Calculated properties

Task: estimate the PET-MAD-S 1.6 (machine-learned potential) result for ordered CdSe0.5Te0.5 (#187) (P = 1.5 GPa).
Answer: mean atomic volume 25.2 Å³ per atom

Task: estimate the PBE+D3(BJ) result for SnCdO2 (P4mm).
Answer: mean atomic volume 17.0 Å³ per atom

Q: What does PBE give for SrFe2As4 (Fddd)?
A: The net magnetization is 0.00 μB per atom.

Q: What does PET-OMat-S (machine-learned potential) give for GaAlPSb (Pm) (remark: without LO-TO splitting)?
A: The highest phonon wavenumber at q = 0 (without LO–TO splitting) is 404 cm^-1.